Simulation summary

We ran r2SCAN with spin-orbit coupling on tetragonal Fe₅OsBe₄Si₆ (P4/mmm) and found that its inversion energy by r2SCAN (negative if inverted) is 0.16 eV.
We ran r2SCAN with spin-orbit coupling on orthorhombic ThOs₂P₂ (Pnma) and found that its inversion energy by r2SCAN (negative if inverted) is 0.43 eV.